Computed values

formula & space group & system & functional & remark & result \\
\hline
bare β-Si$_3$N$_4$ (0001) surface & - & C atom (bonded to H and 2 C) of intact adsorbed RuCp2, coverage 0.67 per nm² & HSE06 ΔSCF on r2SCAN+rVV10 geometries & its lab check passed, but had no case like this; the surface is metastable, as it has a lower form; partly dissociated, with a bond stretched by over 18%; less sure, as electrons probably drifted into a level that the hole pulls down & C 1s binding energy (referenced to the vacuum level of the adsorbate-free surface, calibrated to one measured line) 290.16 eV \\
F-terminated m-HfO$_2$($\bar{1}$11) (18.3 F nm⁻²) & - & ligand transfer F* + TiCl4 → Cl* + TiFCl3, which hands Cl to a top Hf atom (originally bonded to 5 F and 3 O; already with 2 Cl in place of as many F; already 2.8 Å from its original site), 1.31 nm² cell & RPBE//r2SCAN+rVV10 & r2SCAN+rVV10 missed its lab check on barriers; a higher saddle may lie on the way; a ligand has nearly transferred in the adsorbed state; a lower path may exist; a more strongly bound state lies off this path; includes a rearrangement after desorption; the barrier may be largely the molecule's release from another site; the starting surface has a lower form; the surface is metastable, as it has a lower form & overall barrier including desorption (largest rise from any state to a later one) 2.27 eV \\
amorphous indium zinc oxide with an atomic In:Zn ratio of 1:2 & - & Zn atom (neighbours O at 1.98, 1.99, 2.17 and 2.20 Å; H at 1.67 Å; nearest metal Zn at 2.92 Å; 1.67 Å from the defect) at interstitial H (charge -1; as H on metal; nearest metals Zn at 1.7 Å, Zn at 2.0 Å, In at 2.0 Å, In at 2.8 Å and Zn at 3.3 Å) & HSE06 on r2SCAN geometries & such values missed their lab check; a learned potential made the glass; it may ionize in a larger cell; usually not the lowest form at this charge & ⁶⁷Zn C_Q -20.9 MHz; asymmetry η$_Q$ of the quadrupole coupling tensor 0.71 \\
ScBr$_2$ on the Sc/Si-terminated ScSi(010) surface (c < a < b setting) & - & - & rev-vdW-DF2 & this method missed its lab check & formation energy, ΔE$_{form}$, using solid Sc, HBr gas and H$_2$ gas as references -5.18 eV \\
reaction Ru(CH3C(CH2)CHC(CH2)CH2)(dmpd)* → Ru(dmpd)* + CH3C(CH2)CHC(CH2)CH2* on Ru(10-15) & - & dmpd: 2,4-dimethylpentadienyl & optB88-vdW//rev-vdW-DF2 & the same calculation in rev-vdW-DF2 missed its lab check; only an estimate, as no saddle converged & barrier height from the adsorbed reactant to the transition state 0.64 eV \\
gaseous InMe(nBu) & - & name: butyl(methyl)indium & G0W0@ωB97X-D3(BJ)//ωB97X-D3(BJ) & not checked against measurements & E$_B$ of occupied level 13 (numbered from the HOMO, degenerate levels grouped) 18.7 eV; E$_B$ of occupied level 14 (numbered from the HOMO, degenerate levels grouped) 20.7 eV; E$_B$ of occupied level 15 (numbered from the HOMO, degenerate levels grouped) 21.3 eV; E$_B$ of occupied level 16 (numbered from the HOMO, degenerate levels grouped) 22.9 eV; E$_B$ of occupied level 17 (numbered from the HOMO, degenerate levels grouped) 23.6 eV; E$_B$ of occupied level 18 (numbered from the HOMO, degenerate levels grouped) 23.7 eV \\
bare monoclinic ZrO2(-111) & - & reaction SiH(NMe2)3 → SiH(NMe2)2* + NMe2* (dissociative adsorption), 1.33 nm² cell & rev-vdW-DF2//r2SCAN+rVV10 & not checked against measurements & E$_{ads}$ before reaction (negative = bound) -1.54 eV; E(product) − E(separated reactants) -1.66 eV; reaction energy from the separated reactants to the product, at the best site found -2.07 eV \\
dissociation of adsorbed CH$_2$OH into CHOH* and H* on Al-terminated ZrAl$_3$(110) (D0₂₃ structure) & - & - & r2SCAN+rVV10//rev-vdW-DF2 & the same calculation in rev-vdW-DF2 missed its lab check & barrier height from the adsorbed reactant to the transition state 1.53 eV \\
MgZnSe2 & P-4m2 & interstitial Al, an ordered alloy & DFT-HSE06 & a lower state may be missing; the host's gap may be too narrow; this method missed its lab check & (+3/+1) defect level above the top of the valence band 1.83 eV; (+3/+1) defect level below the bottom of the conduction band 1.11 eV \\
GeCl(OCH$_3$)$_3$ + CH$_3$OH → Ge(OCH$_3$)$_4$ + HCl (gas-phase protonolysis) & - & - & ωB97X-D3(BJ) & - & ΔS‡(298 K, 1 bar) relative to separated reactants on the singlet surface -176.6 J/(mol K); ΔZPE‡ (singlet, relative to separated reactants) 2.4 kJ/mol \\
gas-phase ligand exchange NbH3Cp2 + AlCl3 → NbH3CpCl + AlCpCl2 & - & - & ωB97X-D3(BJ) & - & entropy of the singlet transition state for step 2 of 2 relative to the separated reactants at 298 K and 1 bar -175.8 J/(mol K); ZPE contribution to ΔH‡ referenced to infinitely separated reactants (singlet channel, step 2 of 2) 2.4 kJ/mol \\
uncoated MgO(100) substrate & - & ordered monolayer of the alcohol C12H26O (R-OH → RO* + H*, R = dodecyl, H* on a surface anion), 4.55 molecules per nm², 2 per cell & rev-vdW-DF2 & this kind of calculation missed its lab check; protons moved, so the layer isn't quite the equation's product & film thickness from the topmost atom of the uncoated substrate to the topmost atom of the monolayer, ignoring hydrogen 14.1 Å \\
lone Pt adatom on Pt(111) precovered with 0.25 ML of N & - & - & transition-state theory on r2SCAN+rVV10 & not checked against measurements; the program warned about an electronic state; the added element's arrangement is assumed & single-path hopping rate in the most favorable direction at 25 °C 900000 s⁻¹; single-path hopping rate in the most favorable direction at 100 °C 1.9e+07 s⁻¹; single-path hopping rate in the most favorable direction at 250 °C 5.9e+08 s⁻¹; single-path hopping rate in the most favorable direction at 400 °C 4e+09 s⁻¹ \\
Al$_2$Cu & I4/mcm, #140 & S$_{\mathrm{i}}$ defect, θ phase structure, 96-site supercell & DFT-r2SCAN & the lone S has another site of nearly the same energy & nearest S–Al separation 2.27 Å; number of nearest neighbors of the S atom 4; defect relaxation volume 24.3 Å3; algebraically smallest principal value of the double-force tensor 16.1 eV; intermediate principal component of the force-dipole tensor 16.1 eV; largest principal component of the elastic dipole tensor P 19.9 eV \\
amorphous gallium zinc oxide with an atomic Ga:Zn ratio of 1:5 & - & O atom (bonded to 2 Ga and 2 Zn; 2.82 Å from the defect) at an O vacancy with one H 2.8 Å away (charge -1; as H on metal; the missing O was bonded to 1 Ga and 2 Zn; the metals nearest to the vacant site are Zn at 1.5 Å, Ga at 1.6 Å, Zn at 1.9 Å, Zn at 3.2 Å and Zn at 3.5 Å) & DFT-r2SCAN & not checked against measurements; a learned potential made the glass; metals trap two of the electrons, and in HSE06 such forms are almost never as stable as charge +1; without the cell's charged background, about 0.2 eV higher per unit of positive charge; with the core hole its sign may differ & initial-state oxygen 1s core-electron binding energy minus its mean value in the film without defects 0.00 eV; initial-state contribution to the O 1s binding energy shift, referenced to the same atom with no defect present -0.04 eV \\
wurtzite AlN & P63mc & Sn on Al's site, charge 0, spin 1/2, about Cs symmetry, nucleus: Al with 4 N at 1.88 to 1.89 Å, 3.06 Å from the atom with the most spin, mean of 2 alike & r2SCAN on HSE06 geometries & this charge is never the stable one; the isotropic part lacks core polarization & a$_{iso}$(²⁷Al) -8.18 MHz; b(²⁷Al) = (A$_∥$ − A$_{iso}$)/2 0.19 MHz \\